DFT-PBEsol gives an atomically thin sheet of 3R-MoS2 (2 ML) (remark: doubtful) an electron affinity of 4.40 eV. In experiments on MoS2 (P63/mmc), the electron affinity is 4 eV.

PBE0 predicts that an atomically thin sheet of Cl8MgMnZn2 has an electron affinity of 2.75 eV.

PBE0@PBE gives a slab model of the (11-20) surface of AlN (film thickness ~8 Å) an electron affinity of 2.30 eV.

DFT-PBEsol predicts that an atomically thin sheet of BiO2S4Sb3 (remark: doubtful) has an electron affinity of 3.67 eV.

DFT-PBE gives the neutral O vacancy (V(O)) (2-fold site) in a sheet of H4MgO4Zn (20-atom supercell) (remark: doubtful) an electron affinity of 1.66 eV.

DFT-PBE gives a (010)-oriented M'-type O4TaY surface (slab thickness = 16.6 Å) an electron affinity of 3.48 eV.

r2SCAN+D3(BJ) predicts that a (010)-oriented orthorhombic AsIn5NP3 surface (Imm2) (slab thickness = 6.1 Å) has an electron affinity of 4.63 eV.

DFT-PBEsol gives a (11-20)-oriented rhombohedral As3In4N surface (R3m) (slab thickness = 10.2 Å) an electron affinity of 4.42 eV.

DFT-PBEsol predicts that a slab model of the (110) surface of O4SiZr (film thickness ~9 Å) has an electron affinity of 3.57 eV.

HSE06@PBE predicts that the (001) surface of Rb2CaH4 (I4/mmm) (21.9 Å film) has an electron affinity of 0.63 eV.

DFT-PBEsol predicts that a (010)-oriented gamma-AlH3 surface (slab thickness = 3.7 Å) has an electron affinity of 3.04 eV.

DFT (LDA) gives an atomically thin sheet of 4H-S2Sn (P63mc) (2 ML) an electron affinity of 5.61 eV. Experiment gives S2Sn (P-3m1) an electron affinity of 4.2 eV.